Calculated properties

InGa₆P₇ (Imm2) | MACE-MPA-0 (machine-learned potential) | cell volume per atom 21.7 Å³/atom
Al₅P₂As₂Sb (I4̄m2) | GFN1-xTB (tight binding) | cell volume per atom 22.1 Å³/atom
Cu2InCoSe4 (I-42m) | PBEsol | elastic stiffness coefficient c13 62.59 GPa | elastic stiffness coefficient c33 81.87 GPa | elastic stiffness coefficient c44 27.89 GPa | highest spin moment of any atom 1.758 Bohr magnetons | VRH Poisson's ratio 0.372 | longitudinal acoustic velocity (polycrystalline average) 4.068 km/s
MoPt2 (Immm), +0.8% biaxial strain in the (100) plane | PET-OMat-S (machine-learned potential) (remark: without LO-TO splitting) | highest phonon wavenumber at q = 0 (without LO–TO splitting) 173 cm⁻¹
Pd₂CuSn₄ (R3̄m), at 4 gigapascals | PBEsol (remark: without LO-TO splitting) | highest phonon wavenumber at q = 0 (without LO–TO splitting) 242 cm⁻¹
Sn₃Si₅GeC₃ (Cm) | HSE06 | calculated minimum vertical band gap 0.275 eV
B20 RuGe (P213), +1.5% biaxial strain in the (111) plane | PBEsol (remark: without LO-TO splitting) | highest phonon wavenumber at q = 0 (without LO–TO splitting) 300 cm⁻¹
WNb₂C₂Si (P6₃/mmc) | SCAN+rVV10 | cell volume per atom 12.5 Å³/atom